{"compound": "β-B3Si", "system": "point defect Se_Si (site 1 of 2), 1 in 16", "method": "DFT (r2SCAN)", "a-axis length [Å]": 8.495, "lattice constant b [Å]": 12.56, "cell parameter along the c axis [Å]": 6.167, "average distance from the dopant site to its 2 nearest neighbors [Å]": 2.072, "relative change in volume per atom [%]": 0.941}